DFT (PBEsol) predicts that AlGa2Rh3 in #123 has a ΔH_f of -0.84 eV per atom.
PET-OMat-S (machine-learned potential) predicts that Cd4SSe3 in #166 has a ΔH_f of -0.48 eV per atom.
SevenNet-l3i5 (machine-learned potential) predicts that W2NiCoP4 in #164 has a ΔH_f of -0.53 eV per atom.
SevenNet-0 (machine-learned potential) predicts that BiCu2CsCl6 in #148 has a ΔH_f of -1.07 eV per atom.